When MgLaAg2 (Fm-3m) is calculated with PET-MAD-S 1.6 (machine-learned potential), the volume is 23.6 Å³/atom.